First-principles data

With r2SCAN meta-GGA, we obtain for BeAg2SiTeSe3 (P1) a computed VBM–CBM gap of 1.7 eV.

With DFT (PBEsol), we obtain for Ge₃SSeTe (No. 8) a computed lowest direct band-gap energy E_dir of 0.280 eV.

Calculations on Mg₂HgCdTe₄ (No. 156) with DFT (PBEsol) yield a mean atomic volume of 34 Å^3/atom.

Calculations on Hg₂Mg₄S₃Se₃ (No. 156) with HSE06 hybrid DFT yield an electron band mass of 0.18 mₑ.